First-principles data

When a cerium substitutional on indium in bixbyite In2O3 [Ia-3, cubic] (24d Wyckoff site, 6-fold oxygen coordination, average distance 2.19 Å, chemical potentials equal to those of the pure elements) is calculated with r2SCAN with HSE06 band edges (remark: not checked against measurements), the formation energy with Fermi level in mid gap is -5.66 eV and the most stable charge with Fermi level in mid gap is 1 e.
When a copper substitutional on silicon in RhSi [Pnma, orthorhombic] is calculated with r2SCAN + defect scattering theory (remark: not checked against measurements; only the initial slope, as a whole at.% may add far less), the residual resistivity in the dilute limit (averaged over directions) is 173 μΩ cm per at.%, the residual resistivity in the dilute limit (along a) is 382 μΩ cm per at.%, the residual resistivity in the dilute limit (along b) is 32.7 μΩ cm per at.% and the residual resistivity in the dilute limit (along c) is 104 μΩ cm per at.%.
When the aqueous cleavage of the Zn-O bond of Zn(OH)(H2O)2-OZn(OH)(H2O)2 (a cluster model of an oxide of In, Ga, Zn or Sn, such as IGZO or ITO) by OH⁻ (3 further explicit waters, etchant at 1 mol/L, hydrolysis) is calculated with r2SCAN-D4/SMD//B3LYP-D4 (remark: this method missed its lab check; the metal has fewer neighbors than in many solids, so may react far more easily than its film; the metal may hold too few waters; ωB97M-V's barriers on metals are below measured ones; forms with a further bridge, which can be much lower, were left out), the Gibbs energy barrier at 25 °C (largest rise from the reactants or any minimum reached first) is 40.9 kJ/mol and the log10 of the Eyring rate per bond in s⁻¹ (25 °C, 1 mol/L of etchant) is 5.6.
We ran transition-state theory on optB88-vdW//r2SCAN+rVV10 on the reaction Ru(EtCp)(NC4H4) → C11H12NRu* + H* (by C-H scission; Ru(EtCp)(NC4H4) = (ethylcyclopentadienyl)(pyrrolyl)ruthenium) on bare Cu(111) (0.88 nm² cell, gas at 10 Pa) (remark: r2SCAN+rVV10 missed its lab check on sticking probabilities; a lower, reacted state exists; assumes that the H is carried off; crowded by its periodic images; with estimated vibrations) and found that its log10 of the net rate per site in s⁻¹, ignoring competing reactions (150 °C) is -6.9, its log10 of the net rate per site in s⁻¹, ignoring competing reactions (250 °C) is -3.5, its log10 of the net rate per site in s⁻¹, ignoring competing reactions (350 °C) is -2.9 and its log10 of the net rate per site in s⁻¹, ignoring competing reactions (450 °C) is -2.5.
When gaseous GaHFCl⁺ (doublet, cation of: chlorofluorohydridogallium) is calculated with ωB97X-D3(BJ), the harmonic wavenumber (mode 1 of 6 in ascending order) is 100 cm-1, the harmonic wavenumber (mode 2 of 6 in ascending order) is 223 cm-1, the harmonic wavenumber (mode 3 of 6 in ascending order) is 470 cm-1, the harmonic wavenumber (mode 4 of 6 in ascending order) is 522 cm-1, the harmonic wavenumber (mode 5 of 6 in ascending order) is 777 cm-1 and the harmonic wavenumber (mode 6 of 6 in ascending order) is 2198 cm-1.
We ran r2SCAN+rVV10 on Sc-substituted polar orthorhombic Hf0.5Zr0.5O2 with Sc on 6.25% of cation sites and 1.56% of the O sites vacant to compensate it ((001) layer under equibiaxial strain of +2%, one Hf15Zr15Sc2O63 special quasi-random cell, domain-wall-free switching through Pbcm with oxygen displaced across the cation layers) (remark: not checked against measurements) and found that its switching barrier is 153.7 meV per formula unit, its energy of the reversed state relative to the start, with the dopants left in place is 2.9 meV per formula unit and its spontaneous polarization (half the charge switched along c) is 69.2 μC/cm².
When the gas-phase reaction Al(Me-amd)I2 → AlI2 + Me-amd (Me-amd: N,N'-dimethylacetamidinate) is calculated with optB88-vdW//PBE0-D3(BJ) (remark: not checked against measurements), the reaction enthalpy at 298 K is 459.8 kJ/mol.
We ran r2SCAN on r2SCAN+rVV10 geometries on a C atom (in CO; bonded to O, and to 2 Si of the surface) of reacted CO (inserted into a surface Si-Si bond) on 2×1-reconstructed Si(100) slab with both atoms of every dimer singly F-terminated (adsorbed at a surface density of 0.85 × 10¹⁴ per cm²) (remark: other products may be lower; less sure, as electrons probably drifted into a level that the hole pulls down) and found that its Bader charge of C (with the core hole, counting its charge) is -0.63 e and its adsorbate's gain of Bader electrons with the core hole (which overstates the charge transfer) is 0.76.
When HCN/TaSi2(10-12) (Si-terminated) is calculated with rev-vdW-DF2 (remark: this method missed its lab check on binding energies), the harmonic free energy of adsorption at 10 Pa (200 °C) is -0.77 eV, the harmonic free energy of adsorption at 10 Pa (300 °C) is -0.51 eV and the harmonic free energy of adsorption at 10 Pa (400 °C) is -0.24 eV.
We ran LAK on r2SCAN geometries on a Zn atom (neighbours O at 1.85, 1.90 and 1.95 Å; nearest metal Zn at 3.03 Å; 2.69 Å from the defect) at an O vacancy (charge +2; the missing O was bonded to 2 In, 1 Ga and 1 Zn; nearest metals Ga at 2.1 Å, In at 2.4 Å, In at 2.5 Å, Zn at 2.7 Å and In at 3.0 Å) in amorphous oxide with a metal composition of In:Ga:Zn = 4:2:3 (remark: such values missed their lab check; a learned potential made the glass) and found that its quadrupole coupling C_Q of ⁶⁷Zn is 55.2 MHz and its field-gradient asymmetry η is 0.35.
We ran LAK on r2SCAN geometries on an O atom (bonded to 2 Ga and 1 Zn; 3.02 Å from the defect) at an O vacancy holding two H (charge 0; as two H on metals; the missing O was bonded to 1 In, 1 Ga and 2 Zn; nearest metals Zn at 2.0 Å, Zn at 2.0 Å, Ga at 2.5 Å, In at 2.8 Å and Zn at 3.1 Å) in amorphous oxide with a metal composition of In:Ga:Zn = 2:1:2 (remark: such values missed their lab check; a learned potential made the glass; includes a lasting rearrangement of the glass) and found that its quadrupole coupling C_Q of ¹⁷O is 5.38 MHz.
When Cr on Zr's site in ZrO2 [Pca21] is calculated with hybrid DFT (HSE06), the distance from the Cr atom to its nearest neighbour, O (charge -1) is 1.95 Å, the displacement of the Cr atom from the lattice site (charge -1) is 0.30 Å, the distance from the Cr atom to its nearest neighbour, O (charge -2) is 2.05 Å and the displacement of the Cr atom from the lattice site (charge -2) is 0.20 Å.
We ran rev-vdW-DF2//r2SCAN+rVV10 on the reaction Ru(C6H6)(chd) → C12H13Ru* + H* (by C-H scission; Ru(C6H6)(chd) = (benzene)(1,3-cyclohexadiene)ruthenium) on bare Mo(110) (1.12 nm² cell) (remark: r2SCAN+rVV10 missed its lab check on barriers) and found that its transition-state energy (relative to the separated reactants) is -3.27 eV.
We ran LC-ωPBE-D3(BJ)/SMD//B3LYP-D4 on the cleavage of the Si–O bond by aqueous OH⁻ in the Si(OH)2F-OSi(OH)3 cluster model of SiO2 (associative attack at 1 molar etchant, with 4 more water molecules included explicitly) (remark: this method missed its lab check) and found that its Gibbs energy barrier at 25 °C (largest rise from the reactants or any minimum reached first) is 38.5 kJ/mol and its log10 of the Eyring rate per bond in s⁻¹ (25 °C, 1 mol/L of etchant) is 6.0.
We ran r2SCAN+rVV10 on single Pt adatom on freestanding single-layer h-BN with an N-centred tetravacancy (central N and its three neighbours removed) (remark: not checked against measurements; the atom falls into the opening, which then holds it; leaving the opening costs more) and found that its barrier to pass through the sheet from where it lands is 0.00 eV.
When a free-standing 3.04 nm thick (100) film of Rh [Fm-3m] (16 atomic layers, 300 K, current along [001]) is calculated with DFT (r2SCAN) (remark: not checked against measurements), the ballistic conductance per width (Fermi level shifted by -0.2 eV) is 72.4 G₀/nm, the ballistic conductance per width (Fermi level shifted by -0.1 eV) is 73.1 G₀/nm, the ballistic conductance per width (Fermi level shifted by +0.1 eV) is 73.8 G₀/nm and the ballistic conductance per width (Fermi level shifted by +0.2 eV) is 74.1 G₀/nm.